## Ag5 Pt1 in No. 12
DFT-r2SCAN results
volumetric mass density: 12.06 g/cm³
b-axis length: 2.870 Å
conventional unit cell angle β: 115.3 deg

## Nb3 Pt8 W1 in No. 71
DFT-HSE06 results
density of states within about 0.4 eV of the Fermi energy: 0.331 states/eV per atom